DFT results

r2SCAN predicts that SrLi6Zn4 (space group P-6m2) (using the SrMg6Zn4 cell parameters) has an elastic constant C33 of 21.68 GPa, an elastic constant C44 of 12.94 GPa, a Poisson's ratio (Hill average) of 0.312, a longitudinal speed of sound in a polycrystal of 3.232 km/s, a transverse speed of sound in a polycrystal of 1.689 km/s and an elastic Debye temperature of 203.4 K.
MACE-MPA-0 (machine-learned potential) gives Ru2NiCuAl2 (space group P4mm) (uniaxially strained by -1% along [100]) a volume of 12.9 Å³/atom.